Calculated properties

Formula  Space group  Case  Functional  Remark  Result
WC  P-6m2  Pd migration by the vacancy mechanism, on C's site, paired with a vacancy of C  PBEsol on r²SCAN geometries  not checked against measurements; an upper bound; activation energies built on it missed their lab check  migration barrier within the (001) plane 3.60 eV; upper bound on the 3D migration barrier 5.14 eV; energy of the highest solute–vacancy exchange transition state above the lowest-energy solute–vacancy pair 1.44 eV
cubic zirconium mononitride (ZrN)  Fm3̄m  vacancy-mediated migration of Be, on N's site, paired with a vacancy of N  optB86b-vdW on r²SCAN geometries  not checked against measurements; activation energies built on it missed their lab check  barrier to long-range 3D migration 3.26 eV; energy of the highest solute–vacancy exchange transition state above the lowest-energy solute–vacancy pair 3.26 eV
hexagonal molybdenum phosphide (MoP)  P6̄m2  vacancy-mediated migration of Sc, on Mo's site, paired with a vacancy of Mo  RPBE on r²SCAN geometries  not checked against measurements; a structure wasn't relaxed in its final electronic state; activation energies built on it missed their lab check  migration barrier within the (001) plane 3.81 eV; upper bound on the 3D migration barrier 5.10 eV; energy of the highest solute–vacancy exchange transition state above the lowest-energy solute–vacancy pair 2.00 eV
tetragonal dititanium nitride (Ti₂N)  P4₂/mnm  vacancy-mediated migration of In, on Ti's site, paired with a vacancy of Ti  RPBE on r²SCAN geometries  not checked against measurements; activation energies built on it missed their lab check  activation energy for migration in the [001] direction 2.32 eV; upper bound on the 3D migration barrier 2.86 eV; energy of the highest solute–vacancy exchange transition state above the lowest-energy solute–vacancy pair 0.69 eV
diffusion of the pair of substitutional S and a vacancy on Sc sites along the Σ5 (310)[001] symmetric tilt grain boundary in L12 Al3Sc  -  -  PBEsol  not checked against measurements; a lower path may exist  energy barrier to migration along [001] 2.30 eV
cubic hafnium monocarbide (HfC)  Fm3̄m  vacancy-mediated migration of Ga, on Hf's site, paired with a vacancy of Hf  optB86b-vdW on r²SCAN geometries  not checked against measurements; a lower resting form isn't counted; a lower path may be missing; activation energies built on it missed their lab check  barrier to long-range 3D migration 4.47 eV; energy of the highest solute–vacancy exchange transition state above the lowest-energy solute–vacancy pair 2.13 eV
sphalerite (zinc(II) sulfide)  -  V_Zn-mediated Ga_Zn diffusion, path: the lowest for long-range travel, charge -1  PBEsol  not checked against measurements  E_m 1.48 eV; migration volume ΔV_m = ∂E_m/∂P -3.7 Å3; lowest slope of migration energy vs. tensile biaxial strain in the (001) plane among hop orientations -33 meV/%; highest slope of migration energy vs. tensile biaxial strain in the (001) plane among hop orientations 110 meV/%; min. dE_m/dε over orientations (uniaxial stress ∥ [110], tensile ε > 0) -17 meV/%; (∂E_m/∂ε)_max over orientations, uniaxial stress along [110], tension positive 71 meV/%
orthorhombic titanium monosilicide (TiSi)  Pnma  vacancy-mediated migration of Zr, on Ti's site, paired with a vacancy of Ti, axes b < c < a  optB86b-vdW on r²SCAN geometries  not checked against measurements; activation energies built on it missed their lab check  activation energy for migration in the [010] direction 3.41 eV; upper bound on the 3D migration barrier 3.89 eV; energy of the highest solute–vacancy exchange transition state above the lowest-energy solute–vacancy pair 3.13 eV
diffusion of the interstitial O along the coincidence interface of Al3Sc(111) with N-terminated TiN(111)  -  matched at 1:4 surface cells, rotated by 0°, TiN strained by -3.4% and -3.4%  PBEsol  the same calculation in r2SCAN missed its lab check; an idealized interface  energy barrier to migration along [101̄] 0.87 eV; energy barrier to migration along [1̄21̄] 0.87 eV; migration barrier along the easiest direction, referenced to bulk 0.45 eV; migration barrier in the easiest direction minus the bulk's, plus the segregation energy -0.49 eV
diffusion of the pair of substitutional S and a vacancy on Cu sites along the coincidence interface of Al-terminated θ-CuAl2(001) with TiN(001)  -  matched at 1:4 surface cells, rotated by 0°, TiN strained by 0.3% and 0.3%  r2SCAN  this method missed its lab check; an idealized interface; a path might leave an antisite behind; a lower path may exist  energy barrier to migration along [010] 1.67 eV; energy barrier to migration along [1̄00] 1.67 eV
PtAl2  Fm-3m  W migration by the vacancy mechanism, on Al's site, paired with a vacancy of Al  optB86b-vdW on r²SCAN geometries  not checked against measurements; activation energies built on it missed their lab check  barrier to long-range 3D migration 1.54 eV; energy of the highest solute–vacancy exchange transition state above the lowest-energy solute–vacancy pair 1.54 eV
orthorhombic dimolybdenum carbide (Mo₂C)  Pbcn  vacancy-mediated migration of In, on Mo's site, paired with a vacancy of Mo, axes a < c < b  optB86b-vdW on r²SCAN geometries  not checked against measurements; activation energies built on it missed their lab check  barrier to long-range 3D migration 3.20 eV; energy of the highest solute–vacancy exchange transition state above the lowest-energy solute–vacancy pair 1.03 eV
diffusion of the pair of substitutional O and a vacancy on N sites in bulk WC-type TaN  -  -  PBEsol  not checked against measurements  migration energy barrier 3.66 eV
diffusion of the interstitial O along the coincidence interface of tetragonal MoSi2(110) with Ti(0001)  -  matched at 4:9 surface cells, rotated by 0.1°, Ti strained by 2.8% and 2.5%  RPBE  the same calculation in r2SCAN missed its lab check; an idealized interface; the defect probably lies lower away from the interface  energy barrier to migration along [1̄11] 1.57 eV; in-plane migration barrier perpendicular to [1̄11] 1.57 eV; migration barrier along the easiest direction, referenced to bulk 0.76 eV; migration barrier in the easiest direction minus the bulk's, plus the segregation energy -4.54 eV
cubic AlOs  Pm3̄m  vacancy-mediated migration of Sn, on Al's site, paired with a vacancy of Al  r2SCAN  not checked against measurements; an upper bound; activation energies built on it missed their lab check  barrier to long-range 3D migration 4.31 eV; energy of the highest solute–vacancy exchange transition state above the lowest-energy solute–vacancy pair 3.92 eV
cubic scandium(III) oxide  Ia3̄  diffusion of interstitial K, path: the lowest for long-range travel, charge +1  HSE06  not checked against measurements  E_m 1.89 eV